First-principles data

Formula; Space group; Functional; Remark; Highest Γ-point phonon frequency [1/cm]
YSc₂In₂N₅; I4/mmm; PET-OMAD-S (machine-learned potential); without LO-TO splitting; 599